Computed values

bare Al(111), band of the antisymmetric C-H stretch of CH3 bonded to Si (6 modes per cell) at the reacting site before the step SiMe3* → SiMe2* + Me* (earlier: SiMe3(NMe2) dissociates at its bond to NMe2), 1.1 nm² cell; PBEsol (remark: not checked against measurements); infrared intensity I⊥ (per cell, field perpendicular to the surface plane): 15 km/mol
amorphous SiO₂ with 4.1 OH/nm², band of the bend of OH bonded to Si (the lower in wavenumber of 2 such; 2 modes per cell) at the reacting site before the step O-H* + O-HfCl3* → (O)2HfCl2* + HCl (earlier: HfCl4 binds at O-H and loses Cl as HCl), 1.5 nm² supercell; PBEsol (remark: not checked against measurements; one small patch, and a learned potential made the glass; rough, from few k-points); total in-plane IR intensity per cell (both components added): 590 km/mol
bare AlN(10-10), band of the umbrella of CH3 bonded to N (mixed with the antisymmetric deformation of CH3 bonded to N; 7 modes per cell) at the reacting site after the step Hf(NMe2)4 → Hf(NMe2)3* + NMe2*, 0.9 nm² cell; rev-vdW-DF2 (remark: not checked against measurements; the product may have lower forms); infrared intensity I⊥ (per cell, field perpendicular to the surface plane): 2.4 km/mol
sphalerite-type ZnS(110) with a 2:1 mix of molecular and dissociated (SH + H) H₂S, totaling one molecule per surface Zn, band of the S-H stretch of weakly hydrogen-bonded SH2 bonded to Zn (the lower in wavenumber of 2 such; one mode per cell) at the reacting site after the step S-H* + MoO2Cl2 → S-MoO2Cl* + HCl, 1.2 nm² supercell; r2SCAN+rVV10 (remark: not checked against measurements; the product may have lower forms); infrared intensity I⊥ (per cell, field perpendicular to the surface plane): 20 km/mol
amorphous InGaZnO4 with 6.9 OH per nm², band of the Ga-O stretch of OH bonded to Ga (the lower in wavenumber of 2 such; one mode per cell) at the reacting site before the step O-H* + O-ZnEt* → (O)2Zn* + C2H6 (earlier: ZnEt2 binds at O-H and loses Et as C2H6), 1.2 nm² cell; PBEsol (remark: not checked against measurements; one small patch, and a learned potential made the glass); infrared intensity I⊥ (per cell, field perpendicular to the surface plane): 19 km/mol
β-Si3N4(0001) with 6.0 NH2 and 6.0 NH per nm², band of the N-H stretch of hydrogen-bonded NH bonded to two Si (one mode per cell) at the reacting site after the step N-H* + HfI4 → N-HfI3* + HI, 1.5 nm² cell; PBEsol (remark: not checked against measurements; the product may have lower forms; rough, from few k-points); total in-plane IR intensity per cell (both components added): 1700 km/mol
bare rhodium (111) substrate, band of the antisymmetric Rh-O stretch of O bonded to C and three Rh (mixed with the skeletal bend at Rh bonded to O and 9 Rh; the lower in wavenumber of 2 such; one mode per cell) at the reacting site before the step OMe* + H* → MeOH (earlier: MeOH dissociates at a bond to H), 1.0 nm² supercell; rev-vdW-DF2 (remark: not checked against measurements); infrared intensity I⊥ (per cell, field perpendicular to the surface plane): 0.2 km/mol
hydroxylated monoclinic HfO₂(1̄11) with terminal and bridging OH densities of 2.3 and 2.3 nm⁻² respectively, band of the Mo-O stretch of O bonded to two Hf and Mo (mixed with the symmetric Hf-O stretch of O bonded to two Hf and Mo; one mode per cell) at the reacting site before the step O-MoF5* + H2O → O-MoF4(OH)* + HF (earlier: MoF6 binds at O-H and loses F as HF), 1.3 nm² supercell; PBEsol (remark: not checked against measurements; other bonds also changed, which the equation doesn't show); infrared intensity I⊥ (per cell, field perpendicular to the surface plane): 150 km/mol
GaN(101̄0) fully covered with Ga–NH₂ and N–H groups (one adsorbate per top-layer Ga or N), band of the scissor of NH2 bonded to Ga and Hf (mixed with the scissor of NH2 bonded to Ga; one mode per cell) at the reacting site after the step N-H* + HfCl4 → N-HfCl3* + HCl, 1.0 nm² supercell; r2SCAN+rVV10 (remark: not checked against measurements; the product may have lower forms); infrared intensity I⊥ (per cell, field perpendicular to the surface plane): 3.0 km/mol
(0001)-oriented α-Al₂O₃ with a hydroxylated surface (15.3 bridging OH sites/nm²), band of the antisymmetric deformation of CH3 bonded to Si (4 modes per cell) at the reacting site after the step O-H* + O-SiMe2(NMe2)* → (O)2SiMe2* + HNMe2 (earlier: SiMe2(NMe2)2 binds at O-H and loses NMe2 as HNMe2), 1.4 nm² supercell; PBEsol (remark: not checked against measurements; the product may have lower forms; rough, from few k-points); total in-plane IR intensity per cell (both components added): 4.9 km/mol
bare hexagonal La2O3(0001), band of the rock of CH3 bonded to N (the 2nd highest in wavenumber of 4 such; 2 modes per cell) at the reacting site after the step SiMe3(NMe2) → SiMe3* + NMe2*, 1.2 nm² cell; rev-vdW-DF2 (remark: not checked against measurements; the product may have lower forms); infrared intensity I⊥ (per cell, field perpendicular to the surface plane): 4.3 km/mol
bare W(110), band of the C-H stretch of CH3 bonded to N (the lower in wavenumber of 2 such; 2 modes per cell) at the reacting site after the step SiMe3(NMe2) → SiMe3* + NMe2*, 1.1 nm² cell; PBEsol (remark: not checked against measurements; the product may have lower forms); infrared intensity I⊥ (per cell, field perpendicular to the surface plane): 6.1 km/mol
otherwise H-saturated Si(110) surface, band of the Si-H stretch of SiH3 bonded to Si (one mode per cell) at the reacting site after the step Si2H6(g) → SiH3* + SiH3* (at two bonded surface atoms (bare Si and bare Ge)), 1.3 nm² supercell; rev-vdW-DF2 (remark: not checked against measurements; the product may have lower forms); infrared intensity I⊥ (per cell, field perpendicular to the surface plane): 0.1 km/mol
bare ruthenium (0001) substrate, band of the Ru-C stretch of CH bonded to two C and Ru (mixed with the skeletal bend at CH bonded to two C and Ru; the higher in wavenumber of 2 such; one mode per cell) at the reacting site after the step RuCp2 → Ru(C5H5)* + C5H5*, 1.0 nm² supercell; PBEsol (remark: not checked against measurements; the product may have lower forms); infrared intensity I⊥ (per cell, field perpendicular to the surface plane): 0.0 km/mol
bare GaAs(110), band of the Ga-N stretch of N bonded to two C and Ga (mixed with the skeletal bend at N bonded to two C and Ga; the higher in wavenumber of 2 such; one mode per cell) at the reacting site after the step SiMe3(NMe2) → SiMe3* + NMe2*, 1.4 nm² cell; r2SCAN+rVV10 (remark: not checked against measurements; the product may have lower forms); infrared intensity I⊥ (per cell, field perpendicular to the surface plane): 2.8 km/mol
bare molybdenum (110) substrate, band of the antisymmetric deformation of CH3 bonded to In (2 modes per cell) at the reacting site after the step InMe3 → InMe2* + Me*, 1.1 nm² supercell; PBEsol (remark: not checked against measurements; the product may have lower forms); infrared intensity I⊥ (per cell, field perpendicular to the surface plane): 0.1 km/mol
bare copper (111) substrate, band of the antisymmetric Cu-O stretch of O bonded to three Cu (2 modes per cell) at the reacting site after the step RuO4 → RuO3* + O*, 0.9 nm² supercell; rev-vdW-DF2 (remark: not checked against measurements; the product may have lower forms); infrared intensity I⊥ (per cell, field perpendicular to the surface plane): 0.0 km/mol
Si₀.₅Ge₀.₅(100)-(2×1):H (one H bonded to each dimer atom), band of the bend of GeH bonded to Ge and two Si (2 modes per cell) at the reacting site after the step Si-H* + HfCl4 → Si-HfCl3* + HCl, 1.2 nm² supercell; rev-vdW-DF2 (remark: not checked against measurements; one random arrangement of the alloy; the product may have lower forms); infrared intensity I⊥ (per cell, field perpendicular to the surface plane): 0.5 km/mol